Calculated properties

amorphous InGaZnO4, O atom (bonded to 2 In and 1 Ga; 3.06 Å from the defect) at interstitial H (charge -1; as a hydroxyl; nearest metals Zn at 2.4 Å, Zn at 2.6 Å, In at 2.8 Å, In at 2.8 Å and In at 2.9 Å) | LAK on r²SCAN geometries (remark: such values missed their lab check; a learned potential made the glass; it may ionize in a larger cell; metals trap two of the electrons, and in HSE06 such forms are almost never as stable as charge +1) | ¹⁷O quadrupolar coupling constant C_Q: 4.60 MHz
H-transfer step from adsorbed CH3CH2CH2C to the W(110) surface, CH3CH2CH2C* → CH3CH2CHC* + H* | rev-vdW-DF2 (remark: this method missed its lab check) | barrier height from the adsorbed reactant to the transition state: 0.43 eV
wurtzite aluminum nitride in No. 186, complex formed by O substituting for N and the Al vacancy, charge -1, spin 1/2, about C1 symmetry, nucleus: Al with 4 N at 1.87 to 1.89 Å, 1.88 Å from the atom with the most spin | HSE06 (remark: the sign means little, as η is near 1) | quadrupole coupling constant CQ(²⁷Al): 3.65 MHz | EFG asymmetry parameter η: 0.96
SiO2 (amorphous, 4.1 surface OH per nm²), C atom (in C7H18NSi, which has no bond to the surface; bonded to 2 H, N and C; one of 2 alike) of reacted trimethyl(pyrrolidino)silane (turned into C7H18NSi (with H from the slab, with no bond to the surface)), coverage 0.69 × 10¹⁴ cm⁻² | r²SCAN ΔSCF on r²SCAN+rVV10 geometries (remark: its lab check passed, but had no case like this; one small patch, and a learned potential made the glass; the surface is metastable, as it has a lower form; other products may be lower) | EB(C 1s) (adsorbate-free surface E_vac = 0, calibrated to one experimental line): 291.71 eV
Hf0.5Zr0.5O2/SiO2 on Si(001), O atom (bonded to 2 Si at 1.62 Å with an angle of 146°; 2.5 Å into the amorphous SiO2 from the Si/SiO2 interface at the channel's upper face) in a stack | r²SCAN ΔSCF on HSE06 geometries (remark: atoms' shifts narrowly missed their lab check; one small model of the interface) | O 1s binding energy shift with respect to the average peak position within the amorphous SiO2 on the upper surface of the channel: -0.04 eV
hexagonal cobalt (Co) in No. 194, B_i migration, FM | RPBE (remark: this method missed its lab check on diffusivities) | Em in the (001) plane (w/o ZPE): 0.90 eV | ZPE-corrected diffusion barrier in the (001) plane: 0.86 eV
clean Ge(001)-2x1, Si top layer, reaction SiHCl3(g) → SiHCl2* + Cl* (dissociative adsorption; the two halves go to facing atoms of two dimer rows) at whichever two nearby dimer atoms give the lowest path (bare Si and bare Si), surface supercell of 2.56 nm² | HSE06-D3(BJ)//r²SCAN+rVV10 (remark: r2SCAN+rVV10 missed its lab check on barriers; a barrierless path may exist) | energy barrier measured from the adsorbed state: 0.25 eV | saddle-point energy relative to the separated reactants: -0.46 eV | reverse activation barrier Ea(rev): 1.49 eV | overall reaction barrier, maximum energy rise from any state to a subsequent state: 0.25 eV
alpha-alumina, Al vacancy, q = +2, S = 3/2, approximately C1 symmetry | r²SCAN on HSE06 geometries (remark: a lower, rearranged state exists; the state is in doubt) | spin population summed over all Al atoms: -0.04 electrons | spin population summed over all O atoms: 3.04 electrons
the reaction cyclo[C(C(C)(CH3))CHCC(CH2)CHCH]* → cyclo[C(C(C)(CH3))CCC(CH2)CHCH]* + H* on Ru(0001) | RPBE//rev-vdW-DF2 (remark: not checked against measurements) | energy change of the surface reaction, each species adsorbed on its own: -0.05 eV
surface-hydroxylated m-HfO2(-111) (2.3 OH_t and 2.3 OH_br per nm²), surface Hf atom (bonded to 6 O, and to F of the adsorbate; 1.6 Å below the adsorbate-free surface's top heavy atom) beside reacted CF2 (split into CHF (with H from the slab, on O) and F (on Hf)), coverage 0.76 × 10¹⁴ cm⁻² | r²SCAN+rVV10 (remark: other products may be lower) | shortest Hf-O bond distance: 2.06 angstrom | maximum Hf–O bond length: 2.64 angstrom | r(Hf_surf–F_ads): 1.99 angstrom
TiN(100) (clean surface), MoO2Cl2 adsorbed on a full inhibitor layer of thiophene (bound by thiophene → C4H3S* + ½ H2; 3.9 per nm²), less one molecule per cell,, supercell area of 1.78 nm² | transition-state theory on optB88-vdW//r²SCAN+rVV10 (remark: not checked against measurements; its electronic state is in doubt; with estimated vibrations) | Arrhenius Ea for molecular desorption at 400 °C: 3.86 eV | log10(k_des/s⁻¹) for molecular desorption at 250 °C: -18.1 | log10(k_des/s⁻¹) for molecular desorption at 400 °C: -9.8 | log10(k_des/s⁻¹) for molecular desorption at 550 °C: -4.6
gas-phase dissociative electron attachment e⁻ + B(CH2SiMe3)Cl2 → BCl2 + CH2SiMe3⁻ | B2GP-PLYP-D3(BJ)//ωB97X-D3(BJ) (remark: not checked against measurements) | thermochemical onset at 0 K: 3.81 eV
a 4-atom In cluster on Si(100)-(2×1), with one H on each dimer atom, lowest form found, unreacted with the surface | r²SCAN+rVV10 (remark: this method missed its lab check; rests on an intact structure that is metastable against reacting with the surface; the flat form isn't level) | −E_form per atom of the adsorbed cluster, relative to isolated adatoms (positive = stable): 0.50 eV | adatom detachment energy (one atom, final state an isolated adatom): 0.74 eV | binding energy per atom relative to free atoms (positive = bound): 1.60 eV | energy to split into supported clusters of 2 and 2 atoms: 0.90 eV
(100) surface of HfF4, reaction Hf(NH3)* + 4 F* → Hf vacancy + HfF4(NH3)(g) at a top Hf atom (originally bonded to 6 F), cell area 1.52 nm² | r²SCAN+rVV10 (remark: not checked against measurements) | desorption energy of the etching product: 4.25 eV
dissociation equilibrium [Ca(H2O)8]²⁺ ⇄ H⁺ + [Ca(OH)(H2O)6]⁺ + H2O in aqueous medium | PBE0-D3(BJ)/SMD//B3LYP-D4 with 12 explicit outer waters (remark: the same calculation in ωB97M-V/SMD missed its lab check; the method's mean absolute error on like measurements is 2.2 log units) | −log₁₀ Ka (T = 25 °C): 6.8
amorphous Si3N4 with surface densities of 4.3 NH2 and 4.3 NH per nm², reaction Mo(CO)6 → MoC6O6(NH2)* (in which the surface's Si-N bond parts, with what it took from the surface in brackets) at a full inhibitor layer of acetylacetone (enol) (bound by Hacac + NH2* → C5H7O2* + NH3; 3.4 per nm²), in-plane cell area 1.16 nm², pressure of the gas 10 Pa | transition-state theory on r²SCAN+rVV10 (remark: not checked against measurements; from a constrained structure, not a true saddle; its edge-sharing tetrahedra may be unusually reactive; one patch of a glass that a learned potential made; the final products' energy is unknown; the slab has a lower form; with estimated vibrations) | log10(net TOF / s⁻¹) at 150 °C, without competing reactions: -47.3 | log10(net TOF / s⁻¹) at 250 °C, without competing reactions: -38.3 | log10(net TOF / s⁻¹) at 350 °C, without competing reactions: -32.2
orthorhombic titanium disilicide (TiSi2) in No. 70, lattice parameters ordered a < b < c | RPBE on rescaled r²SCAN geometries (remark: not checked against measurements) | area-normalized bulk ballistic conductance G_bal/A along [10-1] at room temperature: 0.576 ×10¹⁵ S/m²
Ge-doped t-Hf0.5Zr0.5O2 (P42/nmc, 25% Ge on cation sites), cell and ions relaxed to zero stress, single Hf12Zr12Ge8O64 SQS cell | r²SCAN+rVV10 (remark: not checked against measurements; the tetragonal cell is distorted, and is tetragonal only on average) | smallest of the three pseudocubic lattice parameters: 4.960 angstrom | middle pseudocubic lattice parameter: 5.013 angstrom | maximum pseudocubic lattice parameter: 5.275 angstrom
solid BBr3, molecular crystal, space group P63/m, 2 formula units per primitive cell | r²SCAN+rVV10//rev-vdW-DF2 (remark: the same calculation in rev-vdW-DF2 missed its lab check on differences between like compounds) | sublimation energy excluding zero-point and thermal contributions: 50.3 kJ mol⁻¹ | subl. enthalpy (298 K): 45.5 kJ mol⁻¹
zinc-blende aluminum phosphide in No. 216, B substituting for P, 1×10²⁰ cm⁻³ of defects in the -2 charge state, neglecting phonon-carrier scattering | PBEsol (partly with r²SCAN force constants) + T-matrix and Boltzmann transport (remark: the same calculation in r2SCAN missed its lab check on dopants that give free carriers; the defect's scattering is probably a little low) | lattice thermal conductivity at room temperature with defect scattering from force-constant changes only: 72.0 W m-1 K-1
gas-phase reaction RuCl2(CO)3 → RuCl(CO)3 + Cl | ωB97M(2)//PBE0-D3(BJ) (remark: not checked against measurements) | ΔrH(298 K): 302.9 kJ mol⁻¹
Cl atom loss from gas-phase MoCl2Br⁻ to give MoClBr⁻ | ωB97M-V//ωB97X-D3(BJ) (remark: not checked against measurements) | ΔE of dissociation at 0 K: 4.05 eV
B2 nickel monoaluminide in No. 221, Li substituting for Ni | PBEsol (remark: not checked against measurements) | Ω_rel: 2.5 Å3 | biaxial strain coefficient of the formation energy, (001) plane, tensile strain positive: -19 meV/% | slope of defect formation energy vs. axial tensile strain, uniaxial stress in the [100] direction: -6 meV/%
Mo(111) with adsorbed CH2CH(CH2)O | rev-vdW-DF2 | minimum bond length from adsorbed-species carbon to surface molybdenum: 2.17 angstrom | minimum bond length from adsorbed-species oxygen to surface molybdenum: 1.90 angstrom | longest C–H bond in the adsorbed species: 1.12 angstrom | d(C–C) in the adsorbate: 1.53 angstrom | d_C–O of the adsorbed species: 1.43 angstrom